First-principles data

At the HSE06 on r2SCAN geometries level, an O atom (bonded to 1 In and 3 Zn; 3.87 Å from the defect) at an O vacancy holding two H (charge +2; as one H on metal and a hydroxyl; the missing O was bonded to 3 Ga; nearest metals Ga at 1.6 Å, Ga at 2.1 Å, Ga at 2.7 Å, Ga at 2.9 Å and In at 3.4 Å) in a-InGaZnO$_{4}$ cooled at a rate of 3 × 10¹² K/s (remark: such values missed their lab check; a learned potential made the glass; includes a lasting rearrangement of the glass) shows a ¹⁷O quadrupole coupling C_Q (eQV_zz/h) of 2.50 MHz.